Computed values

[DFT-r2SCAN] Sc2TiO5 (space group Cmc21): band edge's slope at 300 K (conduction edge at a fixed lattice) = -0.20 meV/K, band edge's zero point shift (conduction edge at a fixed lattice) = -364 meV, band edge's shift at 300 K (conduction edge at a fixed lattice) = -387 meV
[DFT-r2SCAN] alpha-diarsenic triselenide: band edge's slope at 300 K (valence edge at a fixed lattice) = 0.27 meV/K, band edge's zero point shift (valence edge at a fixed lattice) = 31 meV, band edge's shift at 300 K (valence edge at a fixed lattice) = 93 meV
[DFT-r2SCAN] trigonal ordered MoSe1.5S0.5 (space group P3m1): band edge's slope at 300 K (conduction edge at a fixed lattice) = -0.18 meV/K, band edge's zero point shift (conduction edge at a fixed lattice) = -29 meV, band edge's shift at 300 K (conduction edge at a fixed lattice) = -65 meV
[DFT-r2SCAN] cubic ordered In0.75Al0.25As (space group P-43m): band edge's slope at 300 K (conduction edge at a fixed lattice) = -0.09 meV/K, band edge's zero point shift (conduction edge at a fixed lattice) = -11 meV, band edge's shift at 300 K (conduction edge at a fixed lattice) = -32 meV
[DFT-r2SCAN] Ruddlesden-Popper distrontium titanate: band edge's slope at 300 K (conduction edge at a fixed lattice) = 0.05 meV/K, band edge's zero point shift (conduction edge at a fixed lattice) = -159 meV, band edge's shift at 300 K (conduction edge at a fixed lattice) = -144 meV
[DFT-r2SCAN] orthorhombic RhAsS (space group Pca21): band edge's slope at 300 K (valence edge at a fixed lattice) = 0.20 meV/K, band edge's zero point shift (valence edge at a fixed lattice) = 41 meV, band edge's shift at 300 K (valence edge at a fixed lattice) = 78 meV
[DFT-r2SCAN] orthorhombic BaYCuTe3 (space group Cmcm): band edge's slope at 300 K (conduction edge at a fixed lattice) = -0.09 meV/K, band edge's zero point shift (conduction edge at a fixed lattice) = -24 meV, band edge's shift at 300 K (conduction edge at a fixed lattice) = -45 meV
[DFT-r2SCAN] triclinic Ag3Cu3P2S8 (space group P1): band edge's slope at 300 K (valence edge at a fixed lattice) = 0.00 meV/K, band edge's zero point shift (valence edge at a fixed lattice) = 24 meV, band edge's shift at 300 K (valence edge at a fixed lattice) = 18 meV
[DFT-r2SCAN] monoclinic CuGaTeSe (space group Cc): band edge's slope at 300 K (conduction edge at a fixed lattice) = -0.15 meV/K, band edge's zero point shift (conduction edge at a fixed lattice) = -15 meV, band edge's shift at 300 K (conduction edge at a fixed lattice) = -50 meV
[DFT-r2SCAN] orthorhombic scandium sesquiselenide (space group Fddd): band edge's slope at 300 K (conduction edge at a fixed lattice) = -0.05 meV/K, band edge's zero point shift (conduction edge at a fixed lattice) = -35 meV, band edge's shift at 300 K (conduction edge at a fixed lattice) = -39 meV
[DFT-r2SCAN] monoclinic Cu2SiS3: band edge's slope at 300 K (conduction edge at a fixed lattice) = -0.39 meV/K, band edge's zero point shift (conduction edge at a fixed lattice) = -85 meV, band edge's shift at 300 K (conduction edge at a fixed lattice) = -157 meV
[DFT-r2SCAN] orthorhombic Ca2HfO4 (space group Pbam): band edge's slope at 300 K (valence edge at a fixed lattice) = 0.40 meV/K, band edge's zero point shift (valence edge at a fixed lattice) = 293 meV, band edge's shift at 300 K (valence edge at a fixed lattice) = 358 meV
[DFT-r2SCAN] orthorhombic Mg3MoN4 (space group Pmn21): band edge's slope at 300 K (valence edge at a fixed lattice) = 0.31 meV/K, band edge's zero point shift (valence edge at a fixed lattice) = 186 meV, band edge's shift at 300 K (valence edge at a fixed lattice) = 238 meV
[DFT-r2SCAN] trigonal MgInAlF6 (space group P312): band edge's slope at 300 K (conduction edge at a fixed lattice) = -0.72 meV/K, band edge's zero point shift (conduction edge at a fixed lattice) = -246 meV, band edge's shift at 300 K (conduction edge at a fixed lattice) = -403 meV
[DFT-r2SCAN] RuTe2 (space group Pa-3): band edge's slope at 300 K (valence edge at a fixed lattice) = 0.40 meV/K, band edge's zero point shift (valence edge at a fixed lattice) = 60 meV, band edge's shift at 300 K (valence edge at a fixed lattice) = 143 meV
[DFT-r2SCAN] orthorhombic Zn2InPN4 (space group Pmn21): band edge's slope at 300 K (valence edge at a fixed lattice) = 0.19 meV/K, band edge's zero point shift (valence edge at a fixed lattice) = 134 meV, band edge's shift at 300 K (valence edge at a fixed lattice) = 167 meV